- CdBeSi2P4 in I-4, temperature: 300: Boltzmann equation in PET-MAD, on a structure that the potential relaxed and DFT didn't average lattice thermal conductivity at room temperature from the Boltzmann transport equation with a machine-learned potential 19.55 W m⁻¹ K⁻¹, largest principal value of the lattice thermal conductivity tensor at room temperature (machine learning interatomic potential, phonon BTE) 20.72 W m⁻¹ K⁻¹, MLIP-BTE phonon thermal conductivity at room temperature, minimised over all directions 17.23 W m⁻¹ K⁻¹, lattice thermal conductivity anisotropy ratio κ_max/κ_min at room temperature (BTE, machine-learned potential) 1.20, κ_L,avg (300 K, isotopically pure, BTE, MLIP) 20.40 W m⁻¹ K⁻¹, average phonon linewidth-to-frequency ratio at room temperature from the Boltzmann transport equation with a machine-learned interatomic potential 0.45 %
- GaDyI3Br in P21/c: r2SCAN+rVV10 formation energy per atom -1.26 eV atom⁻¹
- Hf4GeN3 in P63/mmc, (10-10) slab: r2SCAN+rVV10 surface energy per unit area 2.17 J m⁻²
- Ba2Ti3Nb5O12 in P4mm: r2SCAN, from the Fermi surface direction-averaged plasma frequency 2.17 eV
- Be2GeO4 in R-3: r2SCAN atomic volume 9.4 A^3/atom
- Al2CoBO6 in Pnma, nonmagnetic calculation: r2SCAN+U atomic volume 8.3 A^3/atom
- OsFePb2O6 in I4mm, (211) slab: r2SCAN (remark: may be polar) surface energy per unit area 0.80 J m⁻²
- Nb2HfC3 in P-3m1: r2SCAN formation energy per atom -0.80 eV atom⁻¹
- yttrium borate (YBO3) in R-3c: r2SCAN electronic contribution to the dielectric constant from r2SCAN 3.18
- Pb7Sb2F20 in C2/m: r2SCAN+rVV10 (remark: without LO-TO splitting) highest phonon wavenumber at q = 0 (without LO–TO splitting) 540 cm⁻¹
- YTiWO5N in Pna21, (310) surface: r2SCAN surface energy per unit area 0.99 J m⁻²
- quicklime (CaO) in Fm-3m, temperature: 300, grain: 20: Boltzmann equation in PET-MAD, on a structure that the potential relaxed and DFT didn't average lattice thermal conductivity at room temperature from the Boltzmann transport equation with a machine-learned potential 26.12 W m⁻¹ K⁻¹, largest principal value of the lattice thermal conductivity tensor at room temperature (machine learning interatomic potential, phonon BTE) 26.12 W m⁻¹ K⁻¹, MLIP-BTE phonon thermal conductivity at room temperature, minimised over all directions 26.12 W m⁻¹ K⁻¹, lattice thermal conductivity anisotropy ratio κ_max/κ_min at room temperature (BTE, machine-learned potential) 1.00, κ_L,avg (300 K, isotopically pure, BTE, MLIP) 27.19 W m⁻¹ K⁻¹, average phonon linewidth-to-frequency ratio at room temperature from the Boltzmann transport equation with a machine-learned interatomic potential 1.71 % [experiment: CaO (rock salt, Fm-3m): thermal conductivity 29 W/(m K) (293 K)]